crystal	space group	system	method	remark	result
FeRu3Al4	P4/mmm	with the lattice vectors of FeNi3Al4	r²SCAN	-	lowest optical phonon at the zone centre (negative if imaginary) 120.1 cm⁻¹
cinnabar-type cadmium(II) telluride	P3121	under uniaxial strain of +1% in the [1-100] direction, other dimensions fixed	GGA-PBEsol	-	lowest optical phonon at the zone centre (negative if imaginary) 16.84 cm⁻¹
ZrTiGeS6	P3m1	-	r²SCAN+rVV10	without LO-TO splitting	top optical phonon 392 cm-1
Ta2GaC	R3m	-	GAM	-	volume 14.0 Å³/atom
indium orthotantalate	F-43m	-	rSCAN	-	energy of formation -2.38 eV/atom
Pd5Ag3	Cmmm	under uniaxial strain of +1.6% in the [010] direction	EAM (force field)	-	volume 15.5 Å³/atom
CdRuPdIn	F-43m	with the lattice vectors of MgRuPdIn	HSE	-	lowest optical phonon at the zone centre (negative if imaginary) 168.0 cm⁻¹
SrZn2SnSi	I4mm	-	GGA-PBEsol	-	density of states within about 0.2 eV of the Fermi level 0.233 states/eV per atom; Drude plasma energy (mean over directions) 4.112 eV; Drude plasma energy (in the basal plane) 4.548 eV; Drude plasma energy (along c) 3.055 eV; resistivity times mean free path, ρλ (mean over directions) 24.44 10⁻¹⁶ Ω m²; resistivity times mean free path, ρλ (in the basal plane) 20.76 10⁻¹⁶ Ω m²
Sr3Al2As4	C2/c	-	HSEsol	-	computed band gap 1.75 eV
Co2NiRu5	I4/mmm	-	GGA-PBEsol	-	density of states within about 0.4 eV of the Fermi level 1.320 states/eV per atom; spin polarisation near the Fermi level 1.76 %; shear modulus (Hill average) 161.1 GPa; Young's modulus (Hill average) 410.5 GPa; highest zone-centre vibration of the computed cell 252.5 cm⁻¹; largest spin moment on one atom 0.548 μB
CsBe4P3	P4/mmm	under uniaxial strain of -1% in the [100] direction	GGA-PBEsol	-	volume 16.4 Å³/atom
Ca3TaN3	Cmcm	-	PET-OMat-S (machine-learned potential)	-	shear modulus (Hill average) 42.76 GPa; Young's modulus (Hill average) 109.0 GPa; Poisson's ratio (Hill average) 0.274; longitudinal speed of sound in a polycrystal 5.407 km/s; transverse speed of sound in a polycrystal 3.015 km/s; elastic Debye temperature 386.4 K